1. Cu2CdSnTe3S (Cm), self-trapped hole: r2SCAN+rVV10 (remark: no self-trapped carrier was found) energy gain upon self-trapping 0.00 eV
2. SrLaAuSe2S (Cmcm), selenium vacancy defect: r2SCAN+rVV10 with HSE06 band edges (remark: further charges may be stable) trap level Et − Ev (+2/0) 0.47 eV, trap depth Ec − Et (+2/0) 1.62 eV
3. Sr3Al3Ge2SbO14 (P321), hydrogen interstitial, in the growth regime where the defect forms most readily: r2SCAN with HSE06 band edges defect formation energy with EF halfway between the VBM and CBM 0.70 eV
4. Mg3Ta2O8 (C2/c), (001) surface, ending in half a plane of Mg over 2 O: r2SCAN meta-GGA surface energy 0.93 J m⁻²
5. GdNiIn2 (Cmcm), (001) surface, ending in In over GdNi: r2SCAN meta-GGA electron work function 4.17 eV
6. Sc2WO6 (P4_2/mnm), substitutional nitrogen on the oxygen site, Wyckoff position 8j (0.31, 0.31, 0.35): r2SCAN with HSE06 band edges full width at half maximum of the emission band at 300 K for electron capture at charge 0 0.74 eV
7. Ru3Al2B2 (Cmmm), (111) surface, B termination above Ru: r2SCAN meta-GGA electron work function 4.96 eV
8. BiCuOSe (P4/nmm), neutral Bi vacancy, Bi-rich: r2SCAN meta-GGA ΔEf without atomic relaxation 2.76 eV
9. CaIn2F8 (C2/m), hydrogen interstitial: DD-RSH-CAM trap level Et − Ev (+1/-1) 8.95 eV, trap depth Ec − Et (+1/-1) 2.13 eV
10. D019 WCo3 (P63/mmc), (10-11) surface, ending in WCo over 2 Co: r2SCAN meta-GGA shift of the outer W atoms toward the vacuum, relative to the slab midplane -0.28 angstrom, shift of the outer Co atoms toward the vacuum, relative to the slab midplane -0.10 angstrom
11. silver bismuth sulphide (AgBiS2) (R-3m), sulfur vacancy defect: r2SCAN with HSE06 band edges (remark: further charges may be stable) trap level Et − Ev (+2/0) 0.55 eV, trap depth Ec − Et (+2/0) 0.56 eV
12. C-type lutetium sesquioxide, (110) surface, Lu4O6 termination above O, from the bulk band edges: HSE06 hybrid DFT EA 0.54 eV [lab value: Lu2O3 (Ia-3): electron affinity 2 eV]